| formula | symmetry | system | theory | remark | ³⁵Cl isotropic hyperfine coupling constant [MHz] | b(³⁵Cl) (with A∥ = a + 2b) [MHz] |
|---|---|---|---|---|---|---|
| alpha-Al2O3 | R-3c | Cl on O's site next to Si on Al's site, charge -1, spin 1/2, about C1 symmetry, nucleus: Cl with 3 Al at 2.13 to 2.22 Å, part of the defect, 2.71 Å from the atom with the most spin | r2SCAN on HSE06 geometries | the isotropic part lacks core polarization; in a test radical the isotropic part was over 25% off the all-electron value | 46.8 | 4.49 |